Simulation summary

| compound | symmetry | system | method | remark | result |
|---|---|---|---|---|---|
| titanium monosilicide (TiSi) | Pnma | isolated [001] nanowire with a diameter of 0.48 nm, made, 6-atom Ti3Si3 repeat unit | RPBE on rescaled r2SCAN geometries | this method missed its lab check on elements' work functions; partly reconstructed from the ideal cut | work function Φ 3.64 eV |
| alpha-quartz SiO2 | P3221 | Ge on Si's site, charge -1, spin 1/2, about C1 symmetry, nucleus: O with 1 Si at 1.59 Å and 1 Ge at 1.88 Å, 1.88 Å from the atom with the most spin, mean of 2 alike | hybrid DFT (HSE06) | a lower, rearranged state exists; the sign means little, as η is near 1 | ¹⁷O NQCC -3.92 MHz; EFG asymmetry (Vxx − Vyy)/Vzz 0.95 |
| a-InGaZnO4 | - | O atom (bonded to 3 In and 1 Zn; 2.65 Å from the defect) at interstitial H (charge +1; as a hydroxyl; nearest metals Zn at 2.2 Å, In at 2.5 Å, In at 2.6 Å, Ga at 2.6 Å and In at 2.7 Å) | LAK on r2SCAN geometries | such values missed their lab check; a learned potential made the glass | ¹⁷O quadrupole coupling constant (C_Q) -1.76 MHz |
| diruthenium phosphide (Ru2P) | Pnma | geometry optimized at the r²SCAN level, axis convention b < a < c | r2SCAN + SOC | - | resistivity–mean free path product for transport along a, constant-λ approximation 19.6 ×10⁻¹⁶ Ω m²; product of bulk resistivity and electron mean free path for current along b, with constant mean free path 24.4 ×10⁻¹⁶ Ω m²; resistivity–mean free path product for transport along c, constant-λ approximation 24.8 ×10⁻¹⁶ Ω m²; constant-mean-free-path ρλ (harmonic mean over the three principal axes) 22.7 ×10⁻¹⁶ Ω m² |
| surface reaction MoCl4* + Si* → MoCl3* + SiCl* on the Si-terminated Mo3Si(110) surface | - | - | RPBE//rev-vdW-DF2 | - | activation energy relative to the separately adsorbed reactants 0.41 eV |
| hafnium oxide (HfO2) | Pca2_1 | oxygen divacancy (V_O–V_O), charge +1, spin 1/2, on the O site with 3 Hf at a mean 2.10 Å and the O site with 4 Hf at a mean 2.18 Å, about C1 symmetry, nucleus: Hf with 6 O at 2.03 to 2.20 Å, 5.12 Å from the atom with the most spin | DD-PBE0 on HSE06 geometries | the electron may be partly the host's own | Voronoi atomic spin population ρ 0.028 electrons |
| VSi2 | P6222 | stoichiometric crystal | PBEsol + transition-state theory with r2SCAN vibrations | the same calculation in r2SCAN missed its lab check on diffusion in compounds; leaves out a mechanism that could be faster; a lower path may exist | activation energy for net-transport (non-tracer) diffusion of Si along the c axis at 300 °C 2.96 eV; log₁₀ of the c-axis Si diffusivity for net mass transport (not the tracer diffusivity) in cm²/s at 100 °C -41.0; log₁₀ of the c-axis Si diffusivity for net mass transport (not the tracer diffusivity) in cm²/s at 300 °C -27.1; log₁₀ of the c-axis Si diffusivity for net mass transport (not the tracer diffusivity) in cm²/s at 400 °C -23.2 |
| reactant complex of the gas-phase abstraction Rh(EtCp)(chd) + H → Rh(cyclo[C(CH2CH2)CHCHCHCH])(chd) + H2 | - | doublet; chd: 1,3-cyclohexadiene | ωB97M-V//ωB97X-D3(BJ) | not checked against measurements | enthalpy relative to the separated reactants at 298 K -116.7 kJ mol⁻¹ |
| Al(acac)I2 on the Al/Sc-terminated Al3Sc(111) surface | - | acac: acetylacetonate | RPBE//rev-vdW-DF2 | the same calculation in rev-vdW-DF2 missed its lab check | adsorption energy E_ads (negative = bound) -0.06 eV; energy of formation from Al(s), CH4(g), H2O(g), HI(g) and H2(g) 2.46 eV |
| reaction Ru(PhEt)(chd)* → Ru(cyclo[C(CH2CH2)CHCHCHCHCH])(chd)* + H* on Ru(10-15) | - | PhEt: ethylbenzene, chd: 1,3-cyclohexadiene | rev-vdW-DF2 | - | transition-state C–H bond length for the bond being broken 1.49 angstrom; TS imaginary mode frequency with a frozen slab (absolute value) 872 cm^-1; Bader charge on the adsorbate in the transition state (net) -0.83 e; zero-point energy correction to the forward activation energy -0.13 eV |
| amorphous In-Ga-O with In:Ga = 1:5 | - | O atom (bonded to 1 In and 2 Ga; 3.31 Å from the defect) at an O vacancy holding one H (charge -1; as H on metal; the missing O was bonded to 3 Ga; nearest metals Ga at 1.6 Å, In at 1.8 Å, Ga at 2.1 Å, Ga at 3.1 Å and Ga at 3.4 Å) | DFT (r2SCAN) | not checked against measurements; a learned potential made the glass; metals trap two of the electrons, and in HSE06 such forms are almost never as stable as charge +1; without the cell's charged background, about 0.2 eV higher per unit of positive charge; with the core hole its sign may differ | O 1s binding energy shift without final-state effects, relative to the O average in the defect-free film 0.21 eV; O 1s binding energy shift in the initial-state approximation, relative to the same atom without the defect -0.14 eV |
| Al | Fm-3m | in biaxial tension in (110), equal strains in the plane, free along its normal | DFT (r2SCAN) | - | average in-plane true stress at 12% biaxial strain 11.6 GPa |
| NbAs | I41md | free-standing 1.18 nm thick (001) film, 8 atomic layers, unlike faces with the top one Nb-terminated, with 8.3 H atoms/nm² adsorbed in an ordered layer on the top face | DFT (r2SCAN) | this method missed its lab check on elements' work functions; magnetic here, unlike the bulk, perhaps spuriously | (Φ_top + Φ_bottom)/2 5.21 eV |
| gas-phase reaction W(PF3)6 → W(PF3)5 + PF3 | - | - | a collision-limit estimate on ωB97M(2)//PBE0-D3(BJ) | not checked against measurements | log10 of an upper bound on the high-pressure rate constant in s⁻¹ at 200 °C -3.2; log10 of an upper bound on the high-pressure rate constant in s⁻¹ at 300 °C 1.0; log10 of an upper bound on the high-pressure rate constant in s⁻¹ at 400 °C 4.0 |
| B at the Σ11 (113)[1-10] symmetric tilt grain boundary in bcc Mo | - | interstitial, 3.04 solute atoms per nm² | DFT (r2SCAN) | - | min. B-Mo interatomic distance, d_min 2.23 angstrom; QTAIM (Bader) atomic charge of the B solute -1.17 e; extra boundary-normal displacement of the grains compared with the clean boundary (positive = expansion) 0.08 angstrom |
| clean TiN(100) | - | reaction RuCp2 → C10H9Ru* + H* (by C-H scission, on the surface's metal atoms; RuCp2 = bis(cyclopentadienyl)ruthenium) at a full inhibitor layer of pyridine (bound by pyridine → C5H4N* + ½ H2; 4.5 per nm²), 1.78 nm² periodic slab, gas held at 10 Pa | transition-state theory on rev-vdW-DF2//r2SCAN+rVV10 | not checked against measurements; from a constrained structure, not a true saddle; other bonds change too; the final products' energy is unknown; with estimated vibrations | log10 of the site-normalized net reaction rate in s⁻¹ at 150 °C, with competing channels neglected -49.2; log10 of the site-normalized net reaction rate in s⁻¹ at 250 °C, with competing channels neglected -39.7; log10 of the site-normalized net reaction rate in s⁻¹ at 350 °C, with competing channels neglected -33.3 |
| Ga + Pt system (two neutral atoms in free space) | - | lowest electronic state found, relative to the separated-atom limit | scalar-relativistic r2SCAN | not checked against measurements | interaction energy at a separation of 0.8 Å 487.0 eV; interaction energy at a separation of 0.9 Å 296.5 eV |
| cubic diamond (carbon) | - | substitutional K dopant | DFT (r2SCAN) | this charge state isn't settled | nearest-neighbor K-C distance (charge state +2) 1.97 angstrom; displacement of K from the lattice site in charge state +2 0.13 angstrom |
| PbF2(s) | Fm-3m | etch reaction PbF2(s) + CH3OH(g) → PbF(OCH3)(g) + HF(g) | RPBE//r2SCAN+rVV10 | only r2SCAN+rVV10 has a lab check's verdict | overall reaction energy per atom removed 1.89 eV |
| perovskite-type SrTiO3 | - | epitaxial (110) film at +1% misfit strain, monoclinic Cc | r2SCAN+rVV10 | not checked against measurements; its symmetry isn't settled | average distance from Sr to its bonded neighbors 2.752 angstrom; shortest bond distance involving strontium 2.639 angstrom; Sr effective coordination number 11.6; largest deviation of Sr from its ideal lattice site 0.08 angstrom; average distance from Ti to its bonded neighbors 1.952 angstrom; shortest bond distance involving titanium 1.879 angstrom |
| dissociation step *CHCHCH → *C2H2 + *CH on the (110) facet of NiAl terminated by both Al and Ni | - | - | r2SCAN+rVV10//rev-vdW-DF2 | not checked against measurements | reaction energy E_rxn, non-interacting separate adsorbates 0.00 eV |
| the gas-phase abstraction Ru(acac)2(CO)2 + H → Ru(CH3C(O)CHC(CH2)O)(acac)(CO)2 + H2 | - | acac: acetylacetonate | PBE0-D3(BJ)//ωB97X-D3(BJ) | the same calculation in ωB97M-V missed its lab check on transition metals' reaction enthalpies | ΔH_rxn at 298 K -34.8 kJ mol⁻¹ |
| amorphous In-Ga-Zn-O (In:Ga:Zn = 10:1:1) | - | O atom (bonded to 3 In; 2.51 Å from the defect) (the lower in shift of 2 such) at an O vacancy holding two H (charge 0; as two H on metals; the missing O was bonded to 3 In; nearest metals In at 1.7 Å, In at 2.3 Å, In at 2.3 Å, In at 3.1 Å and In at 3.6 Å) | DFT (r2SCAN) | not checked against measurements; a learned potential made the glass; with the core hole its sign may differ | O 1s binding energy shift without final-state effects, relative to the O average in the defect-free film -0.06 eV; O 1s binding energy shift in the initial-state approximation, relative to the same atom without the defect -0.07 eV |
| single Rh adatom at a B-type step on Rh(111) with Si in every other edge site | - | - | RPBE | the same calculation in r2SCAN+rVV10 missed its lab check on metal adatoms; the added element's arrangement is assumed | adsorption energy of the adatom attached to the step from the lower terrace, free-atom reference (negative = bound) -4.717 eV |